## BiCuS3Sr [P21/m]
r2SCAN meta-GGA results
gap slope with pressure: 78.9 meV/GPa
calculated gap slope with log volume: -4.34 eV
calculated least direct gap slope with log volume: -4.45 eV
hydrostatic bulk modulus: 55.0 GPa

## Bi2FeNaO6 [R3]
r2SCAN+U results
gap slope with pressure: 0.9 meV/GPa
calculated gap slope with log volume: -0.09 eV
calculated least direct gap slope with log volume: -0.60 eV
log moment slope with log volume: 0.02
hydrostatic bulk modulus: 104 GPa

## rhombohedral Al4C3 [R-3m]
r2SCAN meta-GGA results
gap slope with pressure: -1.5 meV/GPa
calculated gap slope with log volume: 0.26 eV
calculated least direct gap slope with log volume: 0.17 eV
hydrostatic bulk modulus: 171 GPa
experiment: bulk modulus = 233 GPa

## NNiOSc [P4/mmm]
r2SCAN meta-GGA results
gap slope with pressure: 0.6 meV/GPa
calculated gap slope with log volume: -0.12 eV
calculated least direct gap slope with log volume: -0.12 eV
log moment slope with log volume: 0.17
hydrostatic bulk modulus: 210 GPa

## InNiO6Sr3 [C2/c]
r2SCAN+U results
gap slope with pressure: 0.6 meV/GPa
calculated gap slope with log volume: -0.07 eV
calculated least direct gap slope with log volume: -0.10 eV
log moment slope with log volume: 0.88
hydrostatic bulk modulus: 118 GPa

## MnGa2S4 [C2/c]
r2SCAN meta-GGA results
gap slope with pressure: 29.1 meV/GPa
calculated gap slope with log volume: -1.26 eV
calculated least direct gap slope with log volume: -1.08 eV
log moment slope with log volume: 0.11
hydrostatic bulk modulus: 43.4 GPa

## C7H6CdN4S2 [P21/c]
r2SCAN+rVV10 results
gap slope with pressure: -36.2 meV/GPa
calculated gap slope with log volume: 0.60 eV
calculated least direct gap slope with log volume: 0.81 eV
hydrostatic bulk modulus: 16.4 GPa

## AlBiPd2Zr2 [I-42d]
r2SCAN meta-GGA results
gap slope with pressure: 8.3 meV/GPa
calculated gap slope with log volume: -1.00 eV
calculated least direct gap slope with log volume: -1.00 eV
hydrostatic bulk modulus: 120 GPa